ensemble Monte Carlo (on r2SCAN's valleys corrected by HSE06) gives Ag2BeSnS4 in I-4 (bands: hse06, direction: fastest, kelvin: 300, field: 100, length: 50) a maximum electron drift velocity of 1.60 10⁷ cm/s, an electric field to reach 90% of the maximum electron drift velocity of 46 kV/cm, a field E_p at the maximum of the electron velocity-field characteristic of 66 kV/cm, an electron velocity roll-off from the peak field E_p to 2E_p of 23 %, an electron v_d (100 kV/cm) of 1.43 10⁷ cm/s and an average energy per electron in an electric field of 100 kV/cm of 0.331 eV.
r2SCAN+rVV10 predicts that WMoS4 in Pmma has a volumetric mass density of 6.24 g cm⁻³, a formation energy with respect to competing phases of -2 meV atom⁻¹ and an atomization energy per atom of 5.41 eV/atom.
PBEsol, with HSE06's band energies gives GeSiC2 in P3m1 (carriers: holes) a hole mobility along the highest-mobility axis (full matrix elements) of 240 cm2/V·s, a basal-plane hole mobility (tetragonal, trigonal or hexagonal crystal) of 240 cm2/V·s, a μ_h along c (tetragonal, trigonal or hexagonal) of 160 cm2/V·s, a weighted hole mobility μ(m*_DOS/m_e)^(3/2) of 240 cm2/V·s, a hole transport relaxation time τ_h of 110 fs and a thermopower magnitude at a hole density of 10¹⁸ cm⁻³ from the same model of 470 μV/K.
Boltzmann equation in the hybrid HSE06 predicts that K3CuO3 in P-1 (temperature: 300) has an average lattice thermal conductivity at room temperature (HSE06) of 1.51 W m⁻¹ K⁻¹, a κ_L along the lowest-κ direction at room temperature (HSE06, BTE) of 1.02 W m⁻¹ K⁻¹, a max-to-min anisotropy ratio of the phonon thermal conductivity at room temperature from HSE06 BTE calculations of 2.02, an average phonon linewidth-to-frequency ratio at room temperature from the Boltzmann transport equation with HSE06 of 4.74 % and a proportion of lattice thermal conductivity due to interband phonon tunnelling at room temperature (Boltzmann transport, HSE06) of 22.66 %.